| Formula | Symmetry | System | Theory | Lowest optical phonon at the zone centre (negative if imaginary) [cm⁻¹] |
|---|---|---|---|---|
| ScHfMo4 | F-43m | at 5 GPa | PBEsol | 144.5 |